When SrMgF4 (strontium magnesium fluoride) [Cmc2_1] is calculated with r2SCAN+U, scaled to measurement, the Mn²⁺ emission energy (r2SCAN+U) is 1.93 eV.
We ran HSE06 on LuMoO4Cl [P-1] and found that its heat of formation is -2.53 eV atom⁻¹.
We ran r2SCAN+rVV10 on La2Rh3Sn5 [Ibam] and found that its bulk modulus B is 108 GPa.
We ran r²SCAN on CaHf(BO3)2 [R-3] and found that its magnetization M is 0.00 μ_B/atom.
When CuCr2S4 (Fd-3m) is measured, the saturation moment per atom is 0.71 μB (spinel). When CuCr2S4 (copper thiochromite) [Fd-3m] is calculated with r²SCAN, the max. atomic moment is 2.68 μ_B, the saturation magnetisation μ_0M_s is 0.50 T, the magnitude of the spin polarization at the Fermi level is 61 % and the energy of the lowest non-ferromagnetic order relative to the ferromagnetic state is 42 meV per magnetic atom.
When Ti7Al24Sb [P4/mmm] is calculated with r²SCAN, the bulk modulus B is 108 GPa.
When Cd(NO3)(OH)·H2O [Pbca] is calculated with HSE06, the computed minimum direct band gap is 5.21 eV.
When the (11-20) surface of YCuTe2 [P3m1] is calculated with r²SCAN, the γ_surf is 0.53 J/m².
We ran r2SCAN+rVV10 on Ga3Tc(NO2)4(NO3)16 [I-4] and found that its density is 2.60 g/cm3, its energy above the convex hull of competing phases is 29 meV per atom and its E_coh per atom is 3.83 eV atom⁻¹.
In the lab, NdAlO3 (R-3c) shows a density of 6.89 g/cm³ (perovskite, from unit-cell volume). When rhombohedral neodymium aluminate is calculated with r²SCAN, the density is 6.87 g/cm3 and the energy above the convex hull of competing phases is -74 meV per atom.
When Sc2Ti2O7 [C2/m] is calculated with r2SCAN, at 300 K with vibrations, the equilibrium volume at 300 K (r2SCAN + phonons) is 13.17 Å3/atom.
We ran r²SCAN on a (102) slab of Ag2S (silver sulfide) [Cmcm] and found that its γ_surf is 0.30 J/m².